## SmGd3Al4O12 [Pm]
r²SCAN results
remark: 4f moments left out; the magnetic order is undecided
largest local moment: 6.87 Bohr magnetons
magnetization: 0.39 T
energetic preference for ferromagnetism over the lowest-lying alternative ordering: -2 meV per magnetic atom